SrPbTi2O6 (I-42m) / LDA (remark: doubtful: the cell and its end members may not have kept one structure) / energy relative to the composition-weighted average of SrTiO₃ and PbTiO₃ in their I4/mcm forms -0.614 meV per atom